DFT results

Crystal & Symmetry & Theory & ΔE$_{mix}$ vs. Cm CsRbO$_2$Cl and Cm CsKO$_2$Cl [meV/atom] \\
\hline
Cs2KRbO4Cl2 & Cm & HSEsol+SOC & -0.483 \\